Task: estimate the PBEsol result for AlBP₂ (P3m1).
Answer: effective mass of electrons 0.41 mₑ

Q: What does PBEsol give for Y₂In₃BN₆ (Cm)?
A: The effective mass of electrons is 0.22 mₑ.

Task: estimate the GFN1-xTB (tight binding) result for HfSi₅N₈ (Pm) (remark: doubtful).
Answer: effective mass of electrons 6.01 mₑ

Q: What does AM05 give for AlGa3N4 (P3m1) (-1.5% uniaxial strain along [11-20])?
A: The effective mass of electrons is 0.20 mₑ.